| Compound | Symmetry | Method | Plasma energy [eV] | rms Fermi velocity ⟨v_F²⟩^(1/2) [×10⁵ m/s] | ρλ [×10⁻¹⁶ Ω m²] | Minimum plasma energy ħω_p [eV] | ωp,max [eV] | ρλ product along the best axis [×10⁻¹⁶ Ω m²] |
|---|---|---|---|---|---|---|---|---|
| B6 C3 Sc1 Th2 | P6/mmm, #191 | DFT (r2SCAN) | 4.32 | 5.94 | 16.5 | 4.27 | 4.42 | 16.2 |
| Ba3 Cu2 Pd7 | R-3m, #166 | DFT (r2SCAN) | 1.77 | 3.66 | 62.0 | 1.53 | 1.88 | 57.8 |
| Ni25Si9 | P-3 | DFT (r2SCAN) | 2.32 | 1.99 | 19.6 | 2.00 | 2.47 | 17.7 |
| Co2AlB2 | Cmmm | DFT (r2SCAN) | 3.66 | 3.55 | 13.7 | 2.49 | 4.19 | 10.6 |